| compound | space group | case | method | theoretical direct gap E$_{g}$,dir [eV] | strain-induced change in total energy [meV/atom] | mean biaxial stress (tension positive) [GPa] |
|---|---|---|---|---|---|---|
| Ta2Se5 | Pmmn | -3% biaxial strain in the (001) plane | HSE06+D3 | 1.153 | 14.07 | -2.164 |